| formula | system | functional | remark | log10 of the high-pressure-limit rate constant (cm³ molecule⁻¹ s⁻¹) at 100 °C | log10 of the high-pressure-limit rate constant (cm³ molecule⁻¹ s⁻¹) at 200 °C | log10 of the high-pressure-limit rate constant (cm³ molecule⁻¹ s⁻¹) at 300 °C | log10 of the high-pressure-limit rate constant (cm³ molecule⁻¹ s⁻¹) at 400 °C |
|---|---|---|---|---|---|---|---|
| ligand redistribution TaH(CH₃)₂Cl₂(g) + SiH₄(g) → TaH₂(CH₃)Cl₂(g) + SiH₃CH₃(g) | - | transition-state theory with Eckart tunneling on r2SCAN-D4//ωB97X-D3(BJ) | not checked against measurements | -27.7 | -24.9 | -23.0 | -21.7 |
| gas-phase conversion of TiBr₃I to TiBr₂I₂ via protonolysis by HI with release of HBr | - | transition-state theory with Eckart tunneling on r2SCAN-D4//ωB97X-D3(BJ) | the same calculation in ωB97M-V missed its lab check on rates | -20.5 | -18.9 | -17.8 | -17.0 |
| the gas-phase ligand exchange W((CH3)3CN)2(N(CH3)2)2 + BH3 → WH((CH3)3CN)2(N(CH3)2) + BH2N(CH3)2 | - | transition-state theory with Eckart tunneling on r2SCAN-D4//ωB97X-D3(BJ) | not checked against measurements; in ωB97M-V at 300 °C it's limited by collisions, so only an upper bound; overstated, as the saddle lies below the reactants | -9.2 | -9.2 | -9.1 | -9.1 |
| formation of RuHF(CO)₄ from Ru(CO)₄ and HF by gas-phase oxidative addition | - | transition-state theory with Eckart tunneling on PW6B95-D3(BJ)//ωB97X-D3(BJ) | the same calculation in ωB97M-V missed its lab check on rates; may be far slower at low pressure | -23.8 | -21.6 | -20.1 | -19.0 |
| gas-phase metathesis reaction Mo(N(CH₃)₂)4 + Al(CH₃)₃ ⟶ Mo(N(CH₃)₂)3(CH₃) + Al(N(CH₃)₂)(CH₃)₂ | - | transition-state theory with Eckart tunneling on ωB97M-V//ωB97X-D3(BJ) | not checked against measurements; overstated, as the saddle lies below the reactants | -15.3 | -15.2 | -15.1 | -14.9 |
| gas-phase conversion of GeH₃NH₂ to GeH₂(NH₂)₂ via protonolysis by NH₃ with release of H₂ | - | transition-state theory with Eckart tunneling on PW6B95-D3(BJ)//ωB97X-D3(BJ) | the same calculation in ωB97M-V missed its lab check on rates | -38.5 | -33.3 | -29.9 | -27.4 |
| the gas-phase abstraction Sc(Me-amd)3 + CH3 → Sc(CH3NC(CH3)NCH2)(Me-amd)2 + CH4 | Me-amd: N,N'-dimethylacetamidinate | transition-state theory with Eckart tunneling on r2SCAN-D4//ωB97X-D3(BJ) | not checked against measurements | -14.4 | -14.2 | -14.0 | -13.8 |
| ligand exchange Ni(acac)2 + SiCl₄ → Ni(acac)Cl + SiCl₃OC(CH₃)(CHC(CH₃)(O)) in the gas phase | acac: acetylacetonate | transition-state theory with Eckart tunneling on ωB97M-V//ωB97X-D3(BJ) | not checked against measurements; a ground state's spin is unsure; overstated, as the saddle lies below the reactants | -16.4 | -16.3 | -16.2 | -16.1 |
| ligand redistribution BBr₃(g) + SiH₂Cl₂(g) → BHBr₂(g) + SiHBrCl₂(g) | - | transition-state theory with Eckart tunneling on PW6B95-D3(BJ)//ωB97X-D3(BJ) | not checked against measurements | -25.5 | -23.3 | -21.8 | -20.8 |
| gas-phase ligand exchange between Ti(CH₃CH(CH₃)O)4 and SiH₄ yielding Ti(CH₃CH(CH₃)O)3(SiH₃) and CH₃CH(CH₃)OH | - | transition-state theory with Eckart tunneling on PBE0-D3(BJ)//ωB97X-D3(BJ) | not checked against measurements | -33.3 | -29.1 | -26.3 | -24.3 |
| gas-phase protolysis NiCp2 + HBr → NiCpBr + CpH | - | transition-state theory with Eckart tunneling on PBE0-D3(BJ)//ωB97X-D3(BJ) | the same calculation in ωB97M-V missed its lab check on rates; part of the path wasn't followed, so the barrier may be higher | -19.7 | -18.2 | -17.2 | -16.5 |
| ligand redistribution Ti(CH₃)Cl₃(g) + BCl₃(g) → TiCl₄(g) + BCl₂CH₃(g) | - | transition-state theory with Eckart tunneling on PW6B95-D3(BJ)//ωB97X-D3(BJ) | not checked against measurements | -24.9 | -22.9 | -21.6 | -20.6 |
| gas-phase conversion of Hf(CH₃O)Cl₃ to Hf(CH₃O)₂Cl₂ via protonolysis by CH₃OH with release of HCl | - | transition-state theory with Eckart tunneling on PW6B95-D3(BJ)//ωB97X-D3(BJ) | the same calculation in ωB97M-V missed its lab check on rates | -15.7 | -15.4 | -15.1 | -14.9 |
| formation of Ir(C₂H₅)ClI(CO)₃ from IrCl(CO)₃ and CH₃CH₂I by gas-phase oxidative addition | - | transition-state theory with Eckart tunneling on PW6B95-D3(BJ)//ωB97X-D3(BJ) | the same calculation in ωB97M-V missed its lab check on rates; may be far slower at low pressure; backside and radical paths weren't searched | -34.6 | -30.5 | -27.8 | -25.9 |
| gas-phase abstraction MoO2(acac)2 + OH → MoO2(CH3C(O)CHC(CH2)O)(acac) + H2O | acac: acetylacetonate | transition-state theory with Eckart tunneling on r2SCAN-D4//ωB97X-D3(BJ) | not checked against measurements; overstated, as the saddle lies below the reactants | -9.4 | -9.9 | -10.4 | -10.8 |
| the gas-phase reaction Mo(N(CH3)2)4 + C6H5OH → Mo(OC6H5)(N(CH3)2)3 + HN(CH3)2 | second reactant: a molecular model of a phenolic hydroxyl; surface modeled: an oxidised carbon mask, or a resist | transition-state theory with Eckart tunneling on r2SCAN-D4//ωB97X-D3(BJ) | not checked against measurements; overstated, as the saddle lies below the reactants | -13.2 | -13.7 | -14.0 | -14.3 |